compound & symmetry & functional & frequency of the strongest IR mode [cm^-1] & band strength A of the most intense IR absorption [km/mol] & total IR intensity [km/mol] & highest polar LO phonon frequency [cm^-1] \\
\hline
K2CuAs & Cmcm & r2SCAN+rVV10 and r2SCAN & 254 & 85.3 & 400 & 292 \\
ErO8P2Rb3 & P-3m1 & DFT-r2SCAN & 970 & 5019 & 9188 & 1165 \\
O6Pd2Zr & P-31m & DFT-r2SCAN & 517 & 5787 & 10980 & 695 \\
KInW2O8 (potassium indium tungstate) & P-3m1 & DFT-r2SCAN & 855 & 4554 & 7139 & 1009 \\